{"compound": "monoclinic Mg3BiAs", "space_group": "C2/m, no. 12", "method": "LDA", "remark": "doubtful: the gap is so narrow that the bands may be crossed or inverted", "calculated band gap [eV]": 0.1}
{"compound": "alpha-Sn", "space_group": "Fd-3m", "method": "PET-OMAD-S (machine-learned potential)", "shear modulus (Hill average) [GPa]": 18.45, "Young's modulus (Hill average) [GPa]": 48.26, "elastic constant C11 [GPa]": 57.79, "elastic constant C12 [GPa]": 33.83, "elastic constant C44 [GPa]": 24.65, "Poisson's ratio (Hill average)": 0.308, "lab value": "C11 69 GPa (semiconducting form), C12 29.3 GPa (semiconducting form), C44 36.2 GPa (gray tin); Sn (I41/amd): Poisson's ratio 0.33 (293 K, annealed); Sn (tetragonal (white tin), I41/amd): Young's modulus 53 GPa; Sn (β (tetragonal), I41/amd): shear modulus 20.6 GPa"}